First-principles data

Formula, System, Method, Remark, Result
clean (110)-oriented InAs surface, "surface In atom (bonded to 3 As, and to N of the adsorbate; 0.3 Å below the adsorbate-free surface's top heavy atom; one of 2 alike) beside the adsorbed product of the step N2H4 → NHNH2* + H* (N2H4 dissociates at a bond to H), 0.64 nm⁻² coverage", r²SCAN ΔSCF on r²SCAN+rVV10 geometries, "its lab check passed, but had no case like this; its calibration, in a metal, may not carry over; the product may have lower forms", binding energy Eb of the indium 3d5/2 level with respect to the vacuum level of the surface without adsorbates (calibrated to one measured line) 448.97 eV
TiN(111) with a mixed O/OH termination (O:OH = 2:1) filling all sites of the next N layer, "In atom (in C2H6In; bonded to 2 C, and to 2 O of the surface) of the adsorbed product of the step O-H* + InMe3 → O-InMe2* + CH4, 1.08 nm⁻² coverage", RPBE ΔSCF on r²SCAN+rVV10 geometries, "its lab check passed, but had no case like this; an idealized termination; its calibration, in a metal, may not carry over; the product may have lower forms", "In 3d5/2 binding energy (referenced to the Fermi level, calibrated to one measured line) 445.10 eV"
α-cristobalite SiO2(101) with 4.9 OCH3 per nm², "In atom (in C2H6In; bonded to 2 C, and to O of the surface) of reacted InMe3 (split into C2H6In (on O) and C2H6 (with CH3 from the slab, with no bond to the surface)), coverage 0.61 per nm²", r²SCAN ΔSCF on r²SCAN+rVV10 geometries, "its lab check passed, but had no case like this; its calibration, in a metal, may not carry over; other products may be lower", binding energy Eb of the indium 3d5/2 level with respect to the vacuum level of the surface without adsorbates (calibrated to one measured line) 449.58 eV
"Ru(0001), with a full layer of H in fcc hollows", "In atom (in a molecule with no bond to the surface; bonded to 3 C) of intact adsorbed InMe3, coverage 0.99 per nm²", RPBE ΔSCF on r²SCAN+rVV10 geometries, "its lab check passed, but had no case like this; its calibration, in a metal, may not carry over; a charge-transfer final state, so the main line may lie higher", "In 3d5/2 binding energy (referenced to the Fermi level, calibrated to one measured line) 443.47 eV"
"NH2/H-terminated AlN(10-10) (one NH2 on each top-layer Al, one H on each top-layer N)", "In atom (bonded to 3 C, and to N of the surface) of intact adsorbed InMe3, 1.08 nm⁻² coverage", HSE06 ΔSCF on r²SCAN+rVV10 geometries, "its lab check passed, but had no case like this; its calibration, in a metal, may not carry over", binding energy Eb of the indium 3d5/2 level with respect to the vacuum level of the surface without adsorbates (calibrated to one measured line) 447.86 eV
"hydroxylated bixbyite In2O3(111), with 3.4 bridging OH per nm²", "surface In atom (bonded to 5 O, and to S of the adsorbate; 1.4 Å below the adsorbate-free surface's top heavy atom; one of 2 alike) beside the adsorbed product of the step OH* + H2S → SH* + H2O, coverage 0.56 per nm²", r²SCAN ΔSCF on r²SCAN+rVV10 geometries, "its lab check passed, but had no case like this; its calibration, in a metal, may not carry over; the product may have lower forms", binding energy Eb of the indium 3d5/2 level with respect to the vacuum level of the surface without adsorbates (calibrated to one measured line) 448.45 eV
"Ge(100)-(2×1), with one H on each dimer atom", "In atom (in C2H6In; bonded to 2 C, and to Ge of the surface) of reacted InMe3 (split into C2H6In (on Ge) and CH3 (on Ge)), coverage 0.78 per nm²", PBEsol ΔSCF on r²SCAN+rVV10 geometries, "its lab check passed, but had no case like this; its calibration, in a metal, may not carry over; other products may be lower", binding energy Eb of the indium 3d5/2 level with respect to the vacuum level of the surface without adsorbates (calibrated to one measured line) 449.22 eV